Calculated properties

dissociation of adsorbed TiI$_2$ into adsorbed TiI and adsorbed I on the Si-terminated (021) surface of C49-TiSi$_2$ (indexed with a < c < b) by rev-vdW-DF2 => Ti–I distance in the transition state, breaking bond 2.97 Å, magnitude of the imaginary vibrational wavenumber at the saddle point, slab kept rigid 9 cm⁻¹, q$_{ads}$(TS), net Bader charge 0.30 e, zero-point vibrational energy correction to the forward reaction barrier -0.01 eV
Ti(NH)I$_3$* → Ti(NH)I$_2$* + I* on N/Ti-terminated TiN(100) by rev-vdW-DF2 => Ti–I distance in the transition state, breaking bond 4.25 Å, magnitude of the imaginary vibrational wavenumber at the saddle point, slab kept rigid 17 cm⁻¹, q$_{ads}$(TS), net Bader charge -0.93 e, zero-point vibrational energy correction to the forward reaction barrier -0.01 eV
the reaction TiI3* → TiI2* + I* on Al-terminated γ-TiAl(110) by rev-vdW-DF2 => Ti–I distance in the transition state, breaking bond 4.63 Å, magnitude of the imaginary vibrational wavenumber at the saddle point, slab kept rigid 14 cm⁻¹, q$_{ads}$(TS), net Bader charge -0.96 e, zero-point vibrational energy correction to the forward reaction barrier 0.00 eV